Computed values

Task: estimate the RPBE result for interstitial B next to a vacancy of Mo in MoSi2 (I4/mmm) (in a hole beside the vacant site) (remark: not checked against measurements).
Answer: formation energy relative to that of off-center B on Mo's site -0.57 eV, ΔEf relative to the most stable B site (Mo-rich limit set by E_f = 0 for a native defect) 6.82 eV, ΔEf relative to the most stable B site (Si-rich limit set by E_f = 0 for a native defect) 0.00 eV and E_f − E_f,min for B sites at mid-range chemical potentials 2.80 eV